DFT results

With HSE06, we obtain for Ca2Al2O5 in Fmmm an electronic permittivity of 3.09, a refractive index of 1.76, a birefringence of 0.022, a reflectance below the gap of 0.075 and an electronic polarisability of 10.0 Å³ per formula unit.

Calculations on AsS2 in C2/m with HSE06 yield an electronic permittivity of 11.1, a refractive index of 3.34, a birefringence of 1.441, a reflectance below the gap of 0.290 and an electronic polarisability of 11.9 Å³ per formula unit.

With HSE06, we obtain for Na2CrCl4 in P21/c an electronic permittivity of 2.76, a refractive index of 1.66, a birefringence of 0.053, a reflectance below the gap of 0.062 and an electronic polarisability of 13.9 Å³ per formula unit.

Calculations on BaGaAlO4 in C2 with r2SCAN yield an electronic permittivity of 3.03, an ionic permittivity of 8.27, a refractive index of 1.74, a birefringence of 0.032, a reflectance below the gap of 0.073 and an electronic polarisability of 10.4 Å³ per formula unit.

Calculations on C16H6O8Pb2 in C2/m with r2SCAN and r2SCAN+rVV10 yield an electronic permittivity of 3.76, an ionic permittivity of 4.04, a refractive index of 1.94, a birefringence of 0.467, a reflectance below the gap of 0.102 and an electronic polarisability of 39.8 Å³ per formula unit.

With HSE06, we obtain for Li8Ta2O9 in P-1 an electronic permittivity of 3.33, a refractive index of 1.83, a birefringence of 0.042, a reflectance below the gap of 0.085 and an electronic polarisability of 18.8 Å³ per formula unit.

Calculations on NaTlO2 in R-3m with r2SCAN yield an electronic permittivity of 4.70, an ionic permittivity of 8.66, a refractive index of 2.17, a birefringence of 0.391, a reflectance below the gap of 0.136 and an electronic polarisability of 7.08 Å³ per formula unit.

Calculations on Egyptian blue (CaCuSi4O10) with HSE06 yield an electronic permittivity of 2.61, a refractive index of 1.61, a birefringence of 0.052, a reflectance below the gap of 0.055 and an electronic polarisability of 16.8 Å³ per formula unit. Experiment gives it a refractive index of 1.636 (cuprorivaite, at 589 nm).

Calculations on Be2SeS in I-42d with HSE06 yield an electronic permittivity of 5.26, a refractive index of 2.29, a birefringence of 0.001, a reflectance below the gap of 0.154 and an electronic polarisability of 8.82 Å³ per formula unit.

Calculations on AgCu2PS4 in I-42m with HSE06 yield an electronic permittivity of 6.77, a refractive index of 2.60, a birefringence of 0.016, a reflectance below the gap of 0.198 and an electronic polarisability of 23.1 Å³ per formula unit.

With r2SCAN and r2SCAN+rVV10, we obtain for K2CuNbSe4 in Fddd an electronic permittivity of 5.06, an ionic permittivity of 3.02, a refractive index of 2.25, a birefringence of 0.400, a reflectance below the gap of 0.148 and an electronic polarisability of 31.2 Å³ per formula unit.

With HSE06, we obtain for Ba2PrRuO6 in C2/m an electronic permittivity of 5.04, a refractive index of 2.25, a birefringence of 0.012, a reflectance below the gap of 0.147 and an electronic polarisability of 21.3 Å³ per formula unit.